monoclinic Sc8Co2Sn (space group #12) was studied in DFT (r2SCAN) (remark: elastically unstable), where its elastic stiffness constant C46 equals 16.5 GPa. hexagonal Y2MgRu3 (space group #194) was studied in DFT (r2SCAN), where its elastic stiffness constant C11 equals 189 GPa, its elastic stiffness constant C12 equals 124 GPa, its elastic stiffness constant C13 equals 78.9 GPa, its elastic stiffness constant C33 equals 174 GPa and its elastic stiffness constant C44 equals 11.2 GPa. Within DFT (r2SCAN), hexagonal Ti5CuGa3 (space group #193) is found to have an elastic stiffness constant C11 of 250 GPa, an elastic stiffness constant C12 of 93.3 GPa, an elastic stiffness constant C13 of 46.0 GPa, an elastic stiffness constant C33 of 251 GPa and an elastic stiffness constant C44 of 63.7 GPa. Within DFT (r2SCAN), orthorhombic Zr3Co4Ge2Si2 (space group #71) is found to have an elastic stiffness constant C44 of 107 GPa, an elastic stiffness constant C55 of 111 GPa and an elastic stiffness constant C66 of 138 GPa. Within DFT (r2SCAN), monoclinic Y(CH3ON)2(HCO2)3 (space group #5) is found to have an elastic stiffness constant C11 of 79.0 GPa, an elastic stiffness constant C12 of 31.3 GPa, an elastic stiffness constant C13 of 27.9 GPa, an elastic stiffness constant C22 of 43.5 GPa, an elastic stiffness constant C23 of 25.7 GPa and an elastic stiffness constant C33 of 66.0 GPa. LaBiAl2O6 (space group Imm2) was studied in DFT (r2SCAN), where its elastic stiffness constant C44 equals 150 GPa, its elastic stiffness constant C55 equals 62.3 GPa and its elastic stiffness constant C66 equals 146 GPa. Within DFT (r2SCAN), orthorhombic Pt2AuZn8 (space group #71) is found to have an elastic stiffness constant C44 of 52.4 GPa, an elastic stiffness constant C55 of 60.8 GPa and an elastic stiffness constant C66 of 20.9 GPa. Within DFT (r2SCAN), TaWB2 (space group Pmc21) is found to have an elastic stiffness constant C44 of 173 GPa, an elastic stiffness constant C55 of 276 GPa and an elastic stiffness constant C66 of 215 GPa.